TiTa2S6 (space group P-31m) | PBE | volume: 22 Å³ per atom
PuO2(OH)2 (space group Pc) | r²SCAN+rVV10 | volume: 12 Å³ per atom
TiCoBi (space group F-43m) | the RPA on formation and cohesion (on PBEsol's orbitals) (remark: from hcp Ti and ferromagnetic hcp Co) | formation energy by the RPA: -0.37 eV per atom
Lu2Ni7 (space group R-3m) | PBE | volume: 14 Å³ per atom
Mg3Hf2Nb2S8 (space group Cm) | r2SCAN | bulk modulus: 104 GPa
AgNO (space group C2/m) | r²SCAN+rVV10 | net magnetic moment: 0.0 μB per atom
HfCo2P2 (space group Pnma) | r2SCAN | calculated band gap: 0.0 eV
CsLiCrO4 (cesium lithium chromate) (space group F-43m) | r²SCAN+rVV10 | net magnetic moment: 0.0 μB per atom
Gd2Ti2O7 (gadolinium titanate) (space group Fd-3m) | HSE06 | calculated band gap: 4.5 eV [lab value: band gap 3.5 eV (cubic pyrochlore)]
Sr4Mn3O8Cl2 (space group I4/mmm) | r2SCAN | density: 4.95 g/cm³ | energy above competing phases: -4 meV/atom | cohesive energy: 5.16 eV/atom
Hf2Cr3Re (space group P63/mmc) | r2SCAN | net magnetic moment: 0.0 μB per atom
Cs2AgAuO2 (space group Fmmm) | r2SCAN | formation energy: -0.9 eV per atom
BeP2O6 (space group P43212) | PBE0 | calculated band gap: 8.7 eV
half-Heusler MgCuBi | r2SCAN | calculated band gap: 0.0 eV
FeWCl5 (space group C2/m) | r²SCAN+U | density: 3.98 g/cm³ | energy above competing phases: 12 meV/atom
Cs2ZrTe3 (space group C2/m) | PBE | density: 3.96 g/cm³ | cohesive energy: 3.51 eV/atom